BLYP gives Rb2TaNbO6 [Pm] (on the lattice of K2TaNbO6) (remark: doubtful) a directionally averaged hole effective mass (harmonic mean) of 1.462 mₑ.